{"formula": "V5P3N", "sg": "P63/mcm", "case": "(0001) surface plane", "xc": "r²SCAN", "surface energy [J/m2]": 1.48}
{"formula": "FeSi-type RuSi", "case": "(321) surface plane", "xc": "r²SCAN", "remark": "may be polar", "surface energy [J/m2]": 2.54}
{"formula": "AgCdGaTe3", "sg": "Cc", "case": "(110) surface plane", "xc": "r²SCAN+rVV10", "surface energy [J/m2]": 0.43}
{"formula": "SnGe3Te4", "sg": "R3m", "case": "(10-11) surface plane", "xc": "r²SCAN+rVV10", "surface energy [J/m2]": 0.35}
{"formula": "MoZn7", "sg": "Fm-3m", "case": "(111) surface plane", "xc": "GGA-PBEsol", "surface energy [J/m2]": 1.32}
{"formula": "Ba2SrTeO6", "sg": "Fm-3m", "case": "(111) surface plane", "xc": "r²SCAN", "surface energy [J/m2]": 1.08}
{"formula": "Cd4ZnS5", "sg": "I-4m2", "case": "(001) surface plane", "xc": "r²SCAN+rVV10", "surface energy [J/m2]": 0.73}
{"formula": "K2Pb2Te3", "sg": "C2/c", "case": "(11-1) surface plane", "xc": "r²SCAN+rVV10", "surface energy [J/m2]": 0.28}
{"formula": "LaPdBi", "sg": "F-43m", "case": "(110) surface", "xc": "r²SCAN+rVV10", "surface energy [J/m2]": 1.15}
{"formula": "InAl2N3", "sg": "Cmc21", "case": "(110) surface", "xc": "r²SCAN", "surface energy [J/m2]": 2.05}
{"formula": "BaAg2GeTe4", "sg": "I222", "case": "(001) surface plane", "xc": "r²SCAN", "surface energy [J/m2]": 0.27}
{"formula": "orthorhombic As2O5", "case": "(102) surface plane", "xc": "r²SCAN", "surface energy [J/m2]": 0.85}